{"formula": "hexagonal ZnTe", "sg": "P6₃mc, No. 186", "case": "-1.2% biaxial strain parallel to (0001)", "xc": "Stillinger-Weber (force field)", "total energy per atom referenced to zero strain [meV per atom]": 2.204, "mean in-plane stress σ∥ (positive = tensile) [GPa]": -1.053}
{"formula": "Cu", "case": "[111] axis strained uniaxially by +1%", "xc": "EAM (force field)", "total energy per atom referenced to zero strain [meV per atom]": 0.705, "uniaxial stress (+ tensile, − compressive) [GPa]": 1.909}
{"formula": "wurtzite ZnO", "sg": "P63mc", "case": "-1% uniaxial strain along [0001]", "xc": "GGA-PBEsol", "total energy per atom referenced to zero strain [meV per atom]": 0.564, "uniaxial stress (+ tensile, − compressive) [GPa]": -1.404}
{"formula": "SiGe", "sg": "P6̄m2, No. 187", "case": "-3.6% equibiaxial strain in (101̄0), other strain components zero", "xc": "r²SCAN", "total energy per atom referenced to zero strain [meV per atom]": 42.07, "mean in-plane stress σ∥ (positive = tensile) [GPa]": -9.328}
{"formula": "O3-NaScO2", "sg": "R-3m", "case": "+2% biaxial strain in the (0001) plane", "xc": "PW91", "total energy per atom referenced to zero strain [meV per atom]": 8.592, "mean in-plane stress σ∥ (positive = tensile) [GPa]": 5.812}
{"formula": "AlBP₂", "sg": "R3m, No. 160", "case": "[112̄0] axis strained uniaxially by +1%", "xc": "LDA", "total energy per atom referenced to zero strain [meV per atom]": 0.891, "uniaxial stress (+ tensile, − compressive) [GPa]": 1.808}
{"formula": "TiMoN2", "sg": "Imm2", "case": "-0.8% biaxial strain in the (001) plane", "xc": "r²SCAN", "total energy per atom referenced to zero strain [meV per atom]": 3.470, "mean in-plane stress σ∥ (positive = tensile) [GPa]": -6.817}
{"formula": "Zr2N2S", "sg": "P-3m1", "case": "+3% biaxial strain in the (0001) plane", "xc": "CHGNet 0.3.0 (machine-learned potential)", "total energy per atom referenced to zero strain [meV per atom]": 15.86, "mean in-plane stress σ∥ (positive = tensile) [GPa]": 5.352}
{"formula": "β-cristobalite SiO₂", "sg": "I4̄2d, No. 122", "case": "[001] axis strained uniaxially by -2%", "xc": "PET-OMAD-S+D3(BJ) (machine-learned potential)", "total energy per atom referenced to zero strain [meV per atom]": 1.174, "uniaxial stress (+ tensile, − compressive) [GPa]": -1.285}
{"formula": "B3 BeTe", "case": "+1.6% biaxial strain parallel to (001)", "xc": "GFN1-xTB (tight binding)", "total energy per atom referenced to zero strain [meV per atom]": 5.070, "mean in-plane stress σ∥ (positive = tensile) [GPa]": 2.324}
{"formula": "ZnSe", "case": "+0.8% biaxial strain parallel to (001)", "xc": "PET-MAD-S 1.6 (machine-learned potential)", "total energy per atom referenced to zero strain [meV per atom]": 0.797, "mean in-plane stress σ∥ (positive = tensile) [GPa]": 0.665}
{"formula": "hexagonal diamond Si", "sg": "P6₃/mmc, No. 194", "case": "ε = +1.5% along [112̄0], all other strain components zero", "xc": "MACE-MPA-0 (machine-learned potential)", "total energy per atom referenced to zero strain [meV per atom]": 2.258, "uniaxial stress (+ tensile, − compressive) [GPa]": 2.326}